| Compound | Space group | System | Functional | Remark | Substitution energy [eV] |
|---|---|---|---|---|---|
| rock-salt HfN | Fm-3m | C substituting for N, 1 in 27 | SevenNet-l3i5 (machine-learned potential) | - | 1.2 |
| hexagonal pentatantalum trisilicide | - | point defect Mo_Ta (8-fold site), site fraction 1/20 | PBEsol | - | 0.0 |
| CuTaS3 | Pnma, orthorhombic | point defect W_Ta, site fraction 1/8 | MACE-MPA-0+D3(BJ) (machine-learned potential) | - | 1.8 |
| YScSi2O7 | C2, monoclinic | point defect Ga_Si, site fraction 1/6 | r2SCAN+rVV10 | - | 5.9 |
| chalcopyrite CGSe | I-42d, tetragonal | point defect Ge_Ga, site fraction 1/8 | PBE+D3(BJ) | doubtful: it includes the strain energy of another functional's geometry | 1.4 |
| YAl2N3 | P-3m1, trigonal | point defect Pb_Al, site fraction 1/8 | WC | doubtful: it includes the strain energy of another functional's geometry | 6.2 |
| Hg3Zn3S5Se | P3m1 | B substituting for Zn (site 3 of 3), 1 in 9 | LDA | doubtful: it includes the strain energy of another functional's geometry | 2.7 |
| In2Ga2AlAs5 | Cm | Sn substituting for In (site 1 of 2), 1 in 6 | RPBE | doubtful: it includes the strain energy of another functional's geometry | 0.8 |